crystal, space group, theory, remark, formation energy from the elements [eV atom⁻¹]
AlGa3S6, "P1, triclinic", r2SCAN+D3(BJ)-ATM, doubtful: it includes the strain energy of another functional's geometry, -0.99
Na2AgTlCl6, "R3, rhombohedral", GAM, -, -1.14
NbCd2, "P6/mmm, hexagonal", r2SCAN+rVV10, -, 0.30
WNb2Si2, "P4/mbm, tetragonal", PET-MAD-S 1.6 (machine-learned potential), -, -0.53
HfMn3CuZn, R3m, RPA@r2SCAN, -, -0.02
CaIn2PbBr6, "R3, rhombohedral", SevenNet-0 (machine-learned potential), -, -1.28
LaSeF, P-6m2, LDA, -, -3.13
Cd2SnSiP4, "I-4, tetragonal", r2SCAN+rVV10, -, -0.22
Y2B2O4SeS, "Cm, monoclinic", HSE06, -, -2.68
Al6PSb5, "P3m1, trigonal", r2SCAN+SOC, doubtful: it includes the strain energy of another functional's geometry, -0.29
CuPbSeTe, Amm2, TM, doubtful: it includes the strain energy of another functional's geometry, -0.10
Y3AgAl5, "P-62m, hexagonal", r2SCAN, -, -0.54
HfTa5Sn2, "P-4m2, tetragonal", mBEEF, -, -0.08
Ti5MoSi2, P-4m2, HSE06, doubtful: it includes the strain energy of another functional's geometry, -0.45
BaSr2SiO5, "Fmmm, orthorhombic", r2SCAN, -, -3.15
Hg2SnGeP4, I-4, WC, -, 0.00
Nb3Sn2S5Se5, "P3m1, trigonal", SOGGA, doubtful: it includes the strain energy of another functional's geometry, -0.67
Ga3Al2P2Sb3, "R3m, rhombohedral", HSE06, -, -0.36
Ag2HgSnSe3S, "Cm, monoclinic", PBEsol, -, -0.22
Zr3Pd2Zn, "P4mm, tetragonal", HSE06, doubtful: it includes the strain energy of another functional's geometry, -0.57
Rh7Ga, "Fm-3m, cubic", r2SCAN+SOC, -, -0.18
y-Y2Si2O7, -, MACE-MPA-0 (machine-learned potential), -, -3.38
Hf3Co6Al2In, "Immm, orthorhombic", vdW-DF, doubtful: it includes the strain energy of another functional's geometry, -0.43
Pb4SnTe5, Immm, LDA, doubtful: it includes the strain energy of another functional's geometry, -0.37
BaSrS2O8, "P-3m1, trigonal", r2SCAN, -, -2.38
W2Ti2Si3Ge, "Pm, monoclinic", r2SCAN, -, -0.20
YZn2Ge2, "P-3m1, trigonal", LDA, doubtful: it includes the strain energy of another functional's geometry, -0.37
W2NiSi, "P4/mmm, tetragonal", r2SCAN, -, 0.09
ScPd2Zn, "P4/mmm, tetragonal", PET-OMat-S (machine-learned potential), -, -0.72
Ta3Nb3Ir2, "R32, rhombohedral", OFR2, doubtful: it includes the strain energy of another functional's geometry, -0.47
HfTaCN, Pmma, PET-MAD-S 1.6 (machine-learned potential), -, -1.16
W2Mo2SeS7, "P1, triclinic", r2SCAN+D3(BJ), -, -0.99